We ran r²SCAN on phosphorus trapped by the titanium vacancy in cubic titanium(III) nitride (Fm$\bar{3}$m, cubic) (P coordinated by 3 N) and found that its P Bader charge is 2.19 e and its QTAIM atomic basin volume of P is 6.9 Å^3.